DFT results

| formula | method | remark | theoretical Tauc gap [eV] | refractive index at 633 nm |
|---|---|---|---|---|
| glassy SiO<sub>2</sub>–Al<sub>2</sub>O<sub>3</sub>–Li<sub>2</sub>O (85.7 mol% SiO<sub>2</sub>, 11.4 mol% Al<sub>2</sub>O<sub>3</sub>, 2.9 mol% Li<sub>2</sub>O) | r2SCAN with HSE06's shift | a learned potential made the glass | 6.85 | 1.519 |